First-principles data

Formula; Symmetry; System; Functional; Remark; Result; measured
Hf3S5Se; -; sheet; SCAN; -; electron affinity χ 5.05 eV; -
tetragonal HgZnSiSe4; I-4, no. 82; neutral Si monovacancy (V_Si), 35-site supercell, all Δμ = 0 relative to the elemental phases; MACE-MPA-0 (machine-learned potential); -; formation energy E_f 2.40 eV; -
trigonal InGaAlSb3; P3m1, no. 156; -; PBE+D3(BJ); -; theoretical VBM–CBM gap 0.00 eV; -
hexagonal NbSiC2; P63mc, no. 186; -; LDA; -; volume per atom 11.9 Å^3/atom; -
Li5Sn2; R-3m; neutral Li vacancy (next to 4 Li and 4 Sn), 28-atom cell, Sn-rich; r2SCAN; doubtful; formation energy E_f 0.26 eV; -
trigonal TaNb2C3; P-3m1, no. 164; -; LDA; -; density of states N(E) averaged over approximately EF ± 0.4 eV 0.341 states/eV per atom; -
monoclinic AgCu2Sn; P21/m, no. 11; (010) slab, t_film = 9.0 Å; LDA; doubtful: it includes the strain energy of another functional's geometry; surface energy γ 1.13 J/m2; -
orthorhombic ordered Ga0.125Al0.875N; Cmmm, no. 65; Pb at the Al position (Pb_Al) (site 1 of 4), 1 of 14 replaced; PBEsol; -; energy of substitution 8.77 eV; -
orthorhombic Ge2N2O; Imm2, no. 44; (110) slab, t_film = 8.8 Å; PBE; -; E_vac − E_VBM 6.82 eV; -
rhombohedral ordered In0.5Al0.5P0.5Sb0.5; R3m, no. 160; S at the P position (S_P), doped with 14.3% sulfur; PBE+D4; -; theoretical E_gap (HOMO-LUMO) 0.000 eV; -
orthorhombic YSc2N3; Cmcm, no. 63; Ge at the N position (Ge_N) (next to 5 Sc and 1 Y), 1 of 12 replaced; r2SCAN; -; theoretical E_gap (HOMO-LUMO) 0.000 eV; -
InAlO3; P63/mmc; (10-10) surface, 5.6 Å film; LDA; -; E_vac − E_VBM 6.36 eV; -
monoclinic sodium hydroxide; P21/m, no. 11; -; PBE; -; "a-axis lattice constant 3.449 angstrom; cell length b 3.433 angstrom; lattice constant c 6.000 angstrom"; -
trigonal ordered Cd0.5Hg0.5Se0.5Te0.5; P3m1, no. 156; Al at the Cd position (Al_Cd), 1 of 9 replaced; PBE; -; energy of substitution -0.19 eV; -
sodium iodide; -; (110) slab, thickness of about 11 Å, with substitution of the outermost Na by Rb; PBEsol; -; "mean nearest-neighbour (NN) spacing 3.201 angstrom; out-of-plane distance between the outermost atoms 9.828 angstrom; distance from a substituted site to the nearest host atom in the film 3.220 angstrom"; -
InAlN2; Pmn21; (100) surface, 6.6 Å film; HSE06@PBE; -; theoretical min. direct gap 2.422 eV; Al0.5In0.5N (alloy, wurtzite, P63mc): optical gap 2.56 eV (film, sputtered on sapphire, degenerate n-type 10^20-10^21 cm-3, Burstein-Moss shifted)
hexagonal TiRh; P-6m2, no. 187; (11-20) slab, t_film = 10.0 Å; PBEsol; -; density of states N(E) averaged over approximately EF ± 0.2 eV 1.288 states/eV per atom; -
orthorhombic ordered Zr0.25Ti0.75Si2; Amm2, no. 38; -; PBEsol; -; density of states N(E) averaged over approximately EF ± 0.4 eV 0.285 states/eV per atom; -
monoclinic TaNbO3; Cm, no. 8; -; PBE; -; density of states N(E) averaged over approximately EF ± 0.4 eV 0.229 states/eV per atom; -
orthorhombic Fe2Ni3; Immm, no. 71; (001) slab, t_film = 19.0 Å; PBE; -; magnetization M 1.46 μB/atom; -
orthorhombic TaNb2CN2; Immm, no. 71; (001) slab, t_film = 4.7 Å; PET-OMat-S (machine-learned potential); -; surface energy γ 1.53 J/m2; -
2H-tungsten disulfide; P63/mmc, no. 194; free-standing 2D crystal, 2-layer slab; rev-vdW-DF2; -; "mean nearest-neighbour (NN) spacing 2.416 angstrom; out-of-plane distance between the outermost atoms 9.372 angstrom; average interlayer spacing 6.218 angstrom"; -
tetragonal Pb4SnSe5; I4/mmm, no. 139; (100) slab, t_film = 8.6 Å; PBEsol; -; "mean nearest-neighbour (NN) spacing 2.838 angstrom; slab thickness between the outermost nuclei 6.441 angstrom; shortest interatomic distance 2.787 angstrom"; -
w-aluminum nitride; -; (10-10) slab, t_film = 10.8 Å; PBE+rVV10L; -; E_vac − E_VBM 5.70 eV; AlN (P63mc): ionisation energy 9.5 eV (air-exposed epitaxial film, unchanged after sputter and anneal, synchrotron ARUPS)